[DD-RSH-CAM] zirconium dioxide [Pca21], Sn atom occupying a Zr lattice site: closest tin–oxygen distance, charge state 0 = 2.01 Å, magnitude of the Sn displacement from its lattice site for defect charge 0 = 0.12 Å, closest tin–oxygen distance, charge state -2 = 2.18 Å, magnitude of the Sn displacement from its lattice site for defect charge -2 = 0.16 Å
[HSE06 hybrid DFT] α-quartz germania [P3121], Sn atom occupying a Ge lattice site: closest tin–oxygen distance, charge state +2 = 1.89 Å, magnitude of the Sn displacement from its lattice site for defect charge +2 = 0.41 Å